* triclinic Ag7LiB24O40 (P1, no. 1): r2SCANh theoretical E_gap with SO coupling 3.71 eV, mass density 4.18 g/cc, energy relative to competing phases 10 meV/atom
* orthorhombic CdAg2SiSeS3 (Pmn2_1, no. 31): r2SCAN+rVV10 enthalpy of formation -0.5 eV per atom